Calculated properties

We ran r²SCAN+rVV10 on monoclinic P21/c ZrO2 doped with 18.8% Ti on the cation sites (zero stress, one Zr26Ti6O64 special quasirandom structure (SQS)) and found that its mean BEC of Ti is 5.13 e, its mean BEC of Zr is 5.37 e and its mean BEC of O is -2.66 e.

When Ti-substituted Hf0.5Zr0.5O2 with the tetragonal P42/nmc structure and an Ti cation fraction of 12.5% (in-plane cell vectors of the polar phase's (001) plane scaled by +2% biaxial strain, own orientation of lowest energy, one special quasi-random Hf14Zr14Ti4O64 cell) is calculated with r²SCAN+rVV10 (remark: the tetragonal cell is distorted, and is tetragonal only on average), the mean BEC of Ti is 5.20 e, the mean BEC of Hf is 5.29 e, the mean BEC of Zr is 5.37 e and the mean BEC of O is -2.66 e.